Simulation summary

P substituting for one Ru atom at a depth of 3.0 Å in Ru(10-10) | r2SCAN+rVV10 on rescaled rev-vdW-DF2 geometries (remark: the same calculation in rev-vdW-DF2 missed its lab check on pure metals) | substitution energy E_sub with PH₃ gas minus 3/2 H₂ as the P reservoir and solid Ru as the Ru reservoir: 0.66 eV | segregation energy E_seg with respect to the same type of site at a depth of 4.6 Å (negative if this site is favoured): 0.20 eV
diamond cubic Si in Fd-3m, N on Si's site next to Pt on Si's site, charge 0, spin 1/2, about C1 symmetry, nucleus: Si with 1 Pt at 2.34 Å and 3 Si at 2.35 to 2.40 Å, 2.34 Å from the atom with the most spin | HSE06 (remark: this charge is never the stable one; the isotropic part lacks core polarization) | isotropic hyperfine interaction with the ²⁹Si nucleus: -41.2 MHz | anisotropic ²⁹Si hyperfine constant b (A∥ = a + 2b): -6.88 MHz
WO3 in P21/c, interstitial K | r2SCAN with HSE06 band edges + a hydrogenic model with r2SCAN's band mass (remark: a lower state may be missing; the host's gap is unsure) | (+/0) level relative to the valence band maximum: 3.09 eV | (+/0) level's depth below the conduction band minimum: 0.01 eV
gas-phase bond fission of CuClBr yielding CuBr + Cl | r2SCAN-D4//ωB97X-D3(BJ) (remark: not checked against measurements; the double hybrid and the other functionals disagree) | bond strength (BDE, 0 K): 3.22 eV